First-principles data

Q: What does PBEsol give for the band of the Si-O stretch of OH bonded to Si (mixed with the motion of the slab's own bonds; bend of OH bonded to Si; the higher in wavenumber of 2 such; one mode per cell) at the reacting site after the step O-HfI3* + H → O-HfI2* + HI (earlier: HfI4 binds at O-H and loses I as HI) on α-cristobalite SiO2(101) with a single-silanol density of 4.9 nm⁻² (cell area 1.6 nm²) (remark: not checked against measurements; the product may have lower forms)?
A: The surface-normal component of the infrared intensity per cell is 10 km/mol.